Simulation summary

Task: estimate the PBE result for a Li2LuCl5(1 0 0) slab in No. 87 (12.1 Å film).
Answer: electron affinity 3.8 eV

Q: What does PBEsol give for Sc_Y (18-fold site) in YNi4B in No. 191 (16.7% Sc)?
A: The a-axis length is 4.892 angstrom, the cell parameter along the c axis is 6.863 angstrom, the average nearest-neighbor distance at the 18-coordinate dopant site is 2.809 angstrom and the atomic volume change ΔΩ/Ω0 is -1.017 %.

Task: estimate the PW91 result for a Mo3Sn(0001) slab in No. 194 (9.3 Å film).
Answer: density of states N(E) averaged over approximately EF ± 0.2 eV 0.467 states/eV per atom

Task: estimate the HSE06@PBE result for an atomically thin sheet of ordered Sn0.75Si0.25SSe (remark: doubtful).
Answer: ionization potential 6.7 eV